First-principles data

| Compound | Space group | System | Functional | Remark | Result |
|---|---|---|---|---|---|
| O-loss channel forming Te(OH)⁻ in DEA to gaseous TeO(OH) | - | - | PBE0-D3(BJ)//ωB97X-D3(BJ) | not checked against measurements | minimum energy thermochemically required for the reaction at 0 K 2.02 eV |
| gas-phase reaction Al(CH3CH(CH2)CH3)2(acac) → Al(CH3CH(CH2)CH3)(acac) + CH3CH(CH2)CH3 | - | acac: acetylacetonate | CCSD(T)//PBE0-D3(BJ) | not checked against measurements | reaction enthalpy ΔrH at T = 298 K 308.3 kJ/mol |
| amorphous multicomponent oxide with In, Ga and Zn cations in a mole ratio of 4:2:3 | - | Zn atom (bonded to 3 O; to 4 O without the defect; 1.63 Å from the defect) at an O vacancy (charge 0; the missing O was bonded to 1 In, 1 Ga and 1 Zn; nearest metals Ga at 1.5 Å, Zn at 1.6 Å, In at 2.1 Å, In at 3.2 Å and In at 3.4 Å) | r2SCAN | such values missed their lab check; a learned potential made the glass | C_Q (e²qQ/h) of ⁶⁷Zn 22.8 MHz; asymmetry ηQ of the quadrupole coupling tensor 0.45 |
| free pair of neutral beryllium and palladium atoms | - | lowest-lying state found, rV(r)/(Z_1Z_2) in atomic units | scalar-relativistic r2SCAN | not checked against measurements | screening function at r = 1.5 Å -0.000495; screening function at r = 1.6 Å -0.00116 |
| shorted metal-ferroelectric-metal structure of Pca2_1 Hf0.5Zr0.5O2(001) with W(110) as top and bottom electrodes | - | sharp-interface monodomain model, 10 cation planes, ordered alloy supercell, W (bcc, Im-3m) strained to the film's in-plane cell, cubic fluorite reference for P | RPBE on r2SCAN+rVV10 geometries | not checked against measurements | internal electric field along the film normal (positive along the polarization) 1.5 MV/cm |
| clean Mo(110) | - | O atom (bonded to H and C, and to Mo of the surface) of intact adsorbed EtCOOH, surface concentration Γ = 0.89 nm⁻² | r2SCAN on r2SCAN+rVV10 geometries | - | Q_Bader of O (ground state) -1.23 e; O Bader charge (core-hole state, incl. hole charge) -0.83 e; increase in the adsorbate's Bader electron population with the core hole (an overestimate of the charge transfer) 0.56 |
| Si(001)–SiO2 interface model 2 | - | Si dangling bond (backed by three Si, a centre of the Pb family) (charge -1; 0.9 Å into the Si from the interface; nearest its centre are Si at 0.0 Å, Si at 2.3 Å and Si at 2.4 Å) in a stack | PBEsol on HSE06 geometries | atoms' shifts narrowly missed their lab check; one small model of the interface | defect-induced O 1s core-level binding energy shift (initial-state approximation, single atom at 3.4 Å from the defect centre, higher-valued of 2 groups there) -0.37 eV; initial-state O 1s XPS shift produced by the defect at a single atomic site 3.8 Å from its center -0.33 eV; defect-induced Si 2p BE shift without final-state effects (mean of 5 atoms 3.9 Å from the defect center) -0.35 eV; defect-induced Si 2p BE shift without final-state effects (mean of 2 atoms 4.0 Å from the defect center) -0.43 eV; initial-state Si 2p XPS shift produced by the defect at a single atomic site 4.1 Å from its center -0.41 eV |
| Er-substituted m-phase HfO2 (P21/c) with an Er cation fraction of 6.25% and a compensating O-vacancy fraction of 1.56% | - | stress-free, Hf30Er2O63 SQS supercell, one configuration | HSE06 on r2SCAN+rVV10 geometries | not checked against measurements; 4f levels left out | calculated band gap (counting any defect levels) 5.33 eV |
| interstitial proton attached to O at the 180° domain wall lying in the (100) plane of the polar o-phase (Pca2₁) of ZrO2 | - | with the tetragonal pattern reversed and the polar layers in register, charge +1, defect at (0.25, 0.75, 0.25) of the non-polar parent's cell, 3-fold O site, one defect per 51 Å² of wall, wall moving with oxygen crossing the cation plane | r2SCAN on r2SCAN+rVV10 geometries | not checked against measurements | DW migration barrier, defect-free, same wall area 0.071 eV |
| bare (010) surface of NiSi (space group Pnma, b < a and b < c) | - | surface Ni atom (bonded to 4 Si, and to Br of the adsorbate; 0.2 Å above the adsorbate-free surface's top heavy atom) beside intact adsorbed HBr, surface concentration Γ = 0.89 nm⁻² | r2SCAN ΔSCF on r2SCAN+rVV10 geometries | its lab check passed, but had no case like this; the thin slab distorts; the surface is metastable, as it has a lower form; at best metastable, as a reacted form is lower | Ni 2p3/2 chemical shift referenced to the substrate's own Ni 2p3/2 line -0.86 eV; initial-state Ni 2p3/2 chemical shift referenced to the substrate signal -0.86 eV; core-hole screening contribution to the Ni 2p3/2 BE shift relative to the substrate signal 0.00 eV |
| monoclinic hafnium oxide | - | substitutional titanium on the hafnium site, charge -1, spin 1/2, about C1 symmetry, nucleus: Hf with 7 O at 2.07 to 2.26 Å, 3.42 Å from the atom with the most spin | PBEsol on HSE06 geometries | hardly checked against measurements for such a metal; the isotropic part lacks core polarization | isotropic hyperfine coupling constant of ¹⁷⁷Hf 7.84 MHz; dipolar ¹⁷⁷Hf hyperfine coupling constant T (A∥ = a_iso + 2T) -0.20 MHz |
| O2 on Rh(211) | - | - | rev-vdW-DF2 | some starts fell apart, so it may be short-lived | ΔZPVE on adsorption 0.05 eV; net Bader charge of the adsorbate -0.62 e; work-function difference between the surface with and without the adsorbate, one adsorbate per 1.07 nm² 0.40 eV; highest harmonic vibrational frequency of the adsorbate 789 cm^-1 |
| antipolar orthorhombic (Pbca) ZrO2 with Si on 6.25% of the cation sites | - | clamped to the polar phase's (111) plane at 0% biaxial strain, in its own lowest orientation, one quasi-random Zr30Si2O64 cell | r2SCAN+rVV10 | - | average QTAIM atomic charge of Si 3.27 e; average QTAIM atomic charge of Zr 2.69 e; average QTAIM atomic charge of O -1.36 e |
| gas-phase reaction Al(CH3CH(CH2)CH3)2(EtCp) → Al(CH3CH(CH2)CH3)(EtCp)(CH3) + CH3CHCH2 | - | - | transition-state theory on ωB97M-V//PBE0-D3(BJ) with Lindemann falloff | this method missed its lab check on main-group rates; a bond opens before this saddle, over an unknown barrier | decadic logarithm of the maximum rate coefficient in s⁻¹ at 300 °C in 100 Pa of N2 -4.0 |
| reaction of HCl with Ga(OH)2(H2O)–SbH2 (model compound for GaSb) that cleaves the Ga–Sb linkage in aqueous solution | - | 3 additional explicit water molecules, 1 M preassociated etchant, incoming ligand binds to the metal first | ωB97M-V/SMD//B3LYP-D4 | this method missed its lab check; includes the metal's uptake of water; the metal may hold too few waters | electronic energy of the product complex relative to the isolated reactants -81.3 kJ/mol |
| one additional N atom incorporated in an amorphous Ta4N5 matrix | - | in one cell, at the most stable site, with nearby atoms Ta 1.98, Ta 2.04, Ta 2.26, Ta 2.27, Ta 2.33 Å away | r2SCAN | a learned potential made the glass | lowest of the three N vibrational frequencies with host atoms fixed 389 cm^-1; second-highest of the three vibrational frequencies of N in the frozen host 527 cm^-1; highest of the three N vibrational frequencies with host atoms fixed 800 cm^-1 |
| SiClF3 adsorbed on the Si-terminated (112) surface of tetragonal WSi2 | - | - | rev-vdW-DF2 | this method missed its lab check on binding energies | ΔG_ads (harmonic approximation, 200 °C, 10 Pa) 0.88 eV; ΔG_ads (harmonic approximation, 300 °C, 10 Pa) 1.11 eV; ΔG_ads (harmonic approximation, 400 °C, 10 Pa) 1.33 eV |
| heavily boron-doped 3C-SiC (F-43m, doping concentration 1.5×10²¹ cm⁻³, 3.12% Si-site substitution) | - | host at its undoped r2SCAN lattice constants, with an ordered array of neutral impurities | r2SCAN | not checked against measurements | mean linear strain ε_lin if the fixed-cell constraint were released -0.315 %; solute lattice expansion coefficient (linear strain per solute number density) -2.08 Å3; calculated change in Eg due only to the lattice strain from the dopants -0.006 eV |
| InGaZnO4 in the amorphous state | - | Ga atom (bonded to 4 O at 1.84 to 1.85 Å), quenched, defect-free, sample ID 2 | LAK on r2SCAN geometries | such values missed their lab check; a learned potential made the glass | gallium-71 quadrupolar coupling C_Q 11.2 MHz |
| Σ51 (117)[1-10] symmetric tilt grain boundary in CsCl-type RhAl | - | - | r2SCAN | - | min. Al-Al interatomic distance, d_min 2.60 Å; minimum Al-Rh distance 2.42 Å; min. Rh-Rh interatomic distance, d_min 2.69 Å |
| reaction H2* → 2 H* on Ru(0001) precovered with 1.9 PhEt per nm² | - | 1.59 nm² cell, PhEt: ethylbenzene | r2SCAN+rVV10//rev-vdW-DF2 | the same calculation in rev-vdW-DF2 missed its lab check on clean surfaces' barriers | reverse activation energy relative to the separately adsorbed products 0.71 eV; transition-state energy relative to the gas-phase reactant -0.52 eV |
| ZrSiO4 | I41/amd | interstitial Cu | r2SCAN | the spin is unsure; a lower state may be missing | local magnetic moment on the Cu atom in charge state +2, within its PAW sphere 0.61 μ_B |
| gas-phase dissociation SiEt(NMe2)2 → Si(NMe2)2 + C2H5 | - | - | ωB97M-V//ωB97X-D3(BJ) | not checked against measurements | bond cleavage energy at 0 K 1.48 eV |
| tetragonal rutile tin dioxide | - | substitutional indium on the tin site paired with a hydrogen interstitial, q = 0 | r2SCAN | - | q_Bader(Sn) averaged over 2 atoms 3.0 Å from the defect center 2.56 e; Bader charge of one O atom 3.1 Å from the defect center -1.30 e; Bader charge of one O atom 3.3 Å from the defect center -1.29 e; Bader charge of one O atom 3.7 Å from the defect center -1.29 e; Bader charge of one Sn atom 4.1 Å from the defect center 2.58 e |